DFT (r2SCAN) predicts that Rh2AgB [R3m] has an average Bader volume of Rh of 15.0 Å3, an average Bader volume of Ag of 16.4 Å3 and an average Bader volume of B of 5.9 Å3. DFT (r2SCAN) gives CaAuInAl [Amm2] an average Bader volume of Ca of 14.1 Å3, an average Bader volume of Au of 32.7 Å3, an average Bader volume of In of 25.9 Å3 and an average Bader volume of Al of 14.2 Å3. DFT (r2SCAN) gives BiPd6O8 [Fm-3m] an average Bader volume of Bi of 15.2 Å3, an average Bader volume of Pd of 20.1 Å3 and an average Bader volume of O of 10.5 Å3. r2SCAN+rVV10 predicts that CH3ClN4O4 [P21/c] has an average Bader volume of C of 7.3 Å3, an average Bader volume of H of 2.9 Å3, an average Bader volume of N of 12.1 Å3, an average Bader volume of Cl of 5.3 Å3 and an average Bader volume of O of 15.6 Å3. r2SCAN+U predicts that SrMn3(P2O7)2 [P2_1/c] has an average Bader volume of Sr of 17.5 Å3, an average Bader volume of Mn of 10.1 Å3, an average Bader volume of P of 2.8 Å3 and an average Bader volume of O of 15.0 Å3. DFT (r2SCAN) gives Sr7Au3 [P6_3mc] an average Bader volume of Sr of 31.1 Å3 and an average Bader volume of Au of 55.5 Å3. DFT (r2SCAN) gives Ni2CuAl [P4/mmm] an average Bader volume of Ni of 13.6 Å3, an average Bader volume of Cu of 12.1 Å3 and an average Bader volume of Al of 5.5 Å3. r2SCAN+rVV10 predicts that C10H10N4O2 [C2/c] has an average Bader volume of C of 8.7 Å3, an average Bader volume of H of 5.5 Å3, an average Bader volume of O of 17.4 Å3 and an average Bader volume of N of 12.8 Å3. DFT (r2SCAN) predicts that α-OsP4 [P21/c] has an average Bader volume of Os of 16.9 Å3 and an average Bader volume of P of 15.2 Å3. DFT (r2SCAN) predicts that ScIrCuSn [F-43m] has an average Bader volume of Sc of 10.1 Å3, an average Bader volume of Ir of 23.8 Å3, an average Bader volume of Cu of 14.1 Å3 and an average Bader volume of Sn of 18.1 Å3. DFT (r2SCAN) gives Sr2Ni4Sb3As [P-4m2] an average Bader volume of Sr of 18.0 Å3, an average Bader volume of Ni of 15.7 Å3, an average Bader volume of Sb of 26.0 Å3 and an average Bader volume of As of 21.8 Å3. DFT (r2SCAN) predicts that MgZrAg2 [P4/mmm] has an average Bader volume of Mg of 6.3 Å3, an average Bader volume of Zr of 16.7 Å3 and an average Bader volume of Ag of 26.6 Å3. r2SCAN+U gives Ba2VSi2O8 [P4bm] an average Bader volume of Ba of 24.4 Å3, an average Bader volume of V of 7.9 Å3, an average Bader volume of Si of 2.8 Å3 and an average Bader volume of O of 15.8 Å3. DFT (r2SCAN) predicts that Sc2Mn4Fe3C3 [C2/c] has an average Bader volume of Sc of 10.1 Å3, an average Bader volume of Mn of 10.5 Å3, an average Bader volume of Fe of 15.7 Å3 and an average Bader volume of C of 10.5 Å3. DFT (r2SCAN) gives Zr2CBi [R3m] an average Bader volume of Zr of 14.6 Å3, an average Bader volume of C of 15.5 Å3 and an average Bader volume of Bi of 30.4 Å3. DFT (r2SCAN) predicts that Nb4Ru5Zn [P4/mmm] has an average Bader volume of Nb of 12.9 Å3, an average Bader volume of Ru of 18.0 Å3 and an average Bader volume of Zn of 11.8 Å3.